We ran DFT-PBEsol on a (010)-oriented surface of orthorhombic Sc₂ZrCoCu₂Al₃ (space group Amm2) (17.0 Å slab) and found that its surface energy is 1.7 J/m².
We ran HSE03 on a (110)-oriented surface of monoclinic Pb₆S₅ (space group C2/m) (11.8 Å slab) (remark: doubtful: it includes the strain energy of another functional's geometry) and found that its surface energy is 0.2 J/m².
When a (010)-oriented surface of monoclinic PtGeSb (space group P2₁/c) (9.7 Å slab) is calculated with DFT-PBEsol, the surface energy is 1.2 J/m².
When a (100)-oriented surface of orthorhombic ScMo₅ (space group Cmmm) (11.1 Å slab) is calculated with hybrid DFT (HSE06) (remark: doubtful: it includes the strain energy of another functional's geometry), the surface energy is 2.7 J/m².
When a (110)-oriented surface of tetragonal HfMoSi₄ (space group P4/mmm) (9.1 Å slab) is calculated with TM, the surface energy is 2.2 J/m².
We ran vdW-DF-C09 on the (110) surface of LiBaGaP2 (space group C2/m) (7.6 Å film) (remark: doubtful: it includes the strain energy of another functional's geometry) and found that its surface energy is 1.2 J/m².
When a (101̄1)-oriented surface of trigonal CsNa₂Bi (space group P3̄m1) (8.9 Å slab) is calculated with PET-OMAD-S (machine-learned potential), the surface energy is 0.3 J/m².
When a (101)-oriented surface of tetragonal V₅Pt₄Ni (space group P4/mmm) (5.3 Å slab) is calculated with DFT-PBEsol, the surface energy is 2.7 J/m².